## Cu2Ga2Te3S (C2, monoclinic), Ga_Cu defect, growth conditions giving the lowest defect formation energy
r²SCAN+rVV10 with HSE06 band edges results
remark: further charges may be stable
formation energy with Fermi level in mid gap: 1.52 eV